First-principles data

[r2SCAN meta-GGA] cesium lithium antimonide CsLi2Sb in Pmmn, No. 59: mean atomic volume = 32.0 A^3/atom
[r2SCAN meta-GGA] barium magnesium hydride BaMgH4 in Cmcm, No. 63: magnetic moment per atom = 0.00 Bohr magnetons per atom